* Cl-covered α-cristobalite SiO2(101) (Cl coverage 4.9 nm⁻²), reaction RuO4 → RuO4 (which only trades O with the surface, and is left with no bond to it), 1.63 nm² surface unit cell: r2SCAN+rVV10 Ru–O separation at the saddle point for the bond that forms 2.04 Å, O–Si separation at the saddle point for the bond that forms 1.67 Å, dTS(O–Si) of the bond cleaved in the reaction 2.55 Å, lower bound on the magnitude of the imaginary vibrational frequency at the transition state 71 cm-1